First-principles data

Compound	Space group	System	Theory	Remark	Result	measured
orthorhombic Ti-Nb-Zn compound Ti₃Nb₂Zn	Cmmm	-	PBEsol	-	cell volume per atom 16.2 Å³ per atom	-
LaSnSbO6	P312	-	PBEsol	doubtful	harmonic mean of the directional hole effective masses 2.560 m_e	-
trigonal AgTlSnF₆ (silver thallium tin fluoride)	P312	-	r²SCAN	-	cell volume per atom 19.2 Å³ per atom	-
cubic SrAlO₃ (strontium aluminum oxide)	Pm-3m	[110], [001] shear strain component = +3%	HSE06	without LO-TO splitting	highest Γ-point phonon frequency 633 cm-1	-
Ca3ZnO4	Pm	-	r2SCAN+D3(BJ)-ATM	-	softest optical mode frequency at q = 0 (negative if unstable) 62.84 cm-1; mean electronic dielectric constant ε∞ 3.455; orientationally averaged refractive index in the long-wavelength limit 1.859	-
rhombohedral NiSnF₆ (nickel tin fluoride)	R-3	-2% uniaxial deformation along [0001]	MACE-MPA-0 (machine-learned potential)	-	softest optical mode frequency at q = 0 (negative if unstable) 114.8 cm-1	-
Ca3Ag2Ga	Cmmm	-	HSE06	-	E_form -0.31 eV per atom	-
rhombohedral NiPtF₆ (nickel platinum fluoride)	R-3	(10-10) plane strained biaxially by -0.75%	PBEsol	-	magnetic moment per atom 0.25 Bohr magnetons per atom	unstrained NiPtF6 (LiSbF6 type, R-3): saturation moment per atom 0.136 μB (4.2 K, magnetization vs 1/H)